DFT results

Within PBEsol on r²SCAN+rVV10 geometries, a free-standing (001) slab of polar orthorhombic (Pca21) HfO2 with 4 cation layers (P ∥ c, 2 H2O(ads) per face, 26 Å² cell) (remark: the same calculation in r2SCAN+rVV10 missed its lab check; includes the effect of the field from its faces' net charge; it may have no barrier to the lower form; rough, as the bare film leaves this phase; only metastable) is found to have an E_ads per H2O on the clean slab (negative if exothermic) of -1.351 eV.